DFT results

Q: What does MACE-MPA-0 (machine-learned potential) give for GaAlSc₂O₆ [#146]?
A: The elastic stiffness coefficient c44 is 83.15 GPa, the maximum phonon frequency at Γ (simulation cell) is 654.9 cm⁻¹, the VRH Poisson's ratio is 0.286, the aggregate compressional wave velocity VP is 8.075 km s⁻¹, the transverse sound velocity vt of the polycrystalline aggregate is 4.423 km s⁻¹ and the θD from elastic constants is 670.4 K.

Q: What does GLLB-SC give for Sn₂SSe₃ [#156]?
A: The computed E_gap is 1.18 eV.

Q: What does PBEsol+D3(BJ) give for ZnMgO₂ [#156] (superlattice, 1/1 stacking)?
A: The CBM effective mass is 0.24 m_0.

Q: What does WC give for Pt₂Ru₂GeSi₃ [#6]?
A: The density of states within about 0.4 eV of the Fermi energy is 0.243 states/eV per atom.